| compound | symmetry | functional | remark | enthalpy of mixing ΔH_mix from the Fm-3m end members SrCl2 and CaCl2 [meV atom⁻¹] |
|---|---|---|---|---|
| ordered Sr0.5Ca0.5Cl2 | P4/mmm | mBEEF | doubtful: the cell and its end members may not have kept one structure | 6.768 |